Calculated properties

* TiN (100), bare, tricarbonyl(cycloheptatriene)molybdenum adsorbed on a full inhibitor layer of 3-hexyne (bound by hexyne → C6H9* + ½ H2; 2.8 per nm²), less one molecule per cell,, 1.78 nm² of surface per supercell: r2SCAN+rVV10 (remark: its electronic state is in doubt) shortest distance from the molecule's O to the surface's Ti 2.18 Å, height of the precursor's Mo above the undisturbed layer's top heavy atom -0.2 Å, net Bader charge of the adsorbed molecule -0.57 e